Simulation summary

Task: estimate the hybrid DFT (HSE06) result for rhombohedral Sc2Ir3Pb2 [No. 160] (lattice parameters set to Sc2Ir3Sn2 values).
Answer: computed band gap 0.00 eV

Task: estimate the DFT-PBEsol result for tetragonal MgNiO2 [No. 123] (remark: doubtful).
Answer: formation energy -1.66 eV per atom

Task: estimate the DFT-PBEsol result for orthorhombic Ti5Ir6Al [No. 71].
Answer: lowest optical phonon at the zone centre (negative if imaginary) 70.02 cm⁻¹

Task: estimate the SevenNet-l3i5 (machine-learned potential) result for Tl2Ti2O7 [C2/m].
Answer: volume 15.1 Å³ per atom